Calculated properties

r2SCAN+rVV10 gives the band of the antisymmetric N-H stretch of NH2 bonded to two Ru (2 modes per cell) at the reacting site after the step N2H4 → NH2* + NH2* (N2H4 dissociates at its N-N bond) on Ru(0001) (clean) (1.0 nm² cell) (remark: such values missed their lab check in r2SCAN+rVV10; the product may have lower forms) a harmonic freq. (intensity-weighted avg.) of 3495 cm^-1, a 0→1 transition wavenumber (Morse oscillator estimate) of 3326 cm^-1 and a vibrational wavenumber in the harmonic approximation with hydrogen exchanged for deuterium of 2576 cm^-1.
HSE06 at r2SCAN's lattice predicts that the P_In-P_In associate in InP (charge 0, C1 symmetry, local vibrational mode: the highest of 15 found about its light atoms) (remark: further local modes may be missing) has a harmonic vibrational frequency (64-site supercell, single k-point) of 451 cm^-1.
rev-vdW-DF2 predicts that the band of the antisymmetric deformation of CH3 bonded to Al (2 modes per cell) at the reacting site after the step AlMe2(OiPr) → AlMe(OiPr)* + Me* on Mo(110) (clean) (1.1 nm² cell) (remark: such values missed their lab check in r2SCAN+rVV10; the product may have lower forms) has a harmonic freq. (intensity-weighted avg.) of 1390 cm^-1.
PBEsol predicts that the band of the rock of CH3 bonded to C (mixed with the rock of CH3 bonded to N; one mode per cell) at the reacting site after the step (O)2Hf(NEtMe)2* + H2O → (O)2Hf(NEtMe)(OH)* + HNEtMe (earlier: Hf(NEtMe)4 binds at O-H and loses NEtMe as HNEtMe, then the grafted group loses NEtMe as HNEtMe to another O-H) on amorphous SiO₂ with a surface OH density of 4.1 nm⁻² (1.5 nm² cell) (remark: such values missed their lab check in r2SCAN+rVV10; one small patch, and a learned potential made the glass; the product may have lower forms) has an ω_harm of 1057 cm^-1.